- HfTaN2 (P-6m2): DFT (PBE) theoretical bandgap 0.0 eV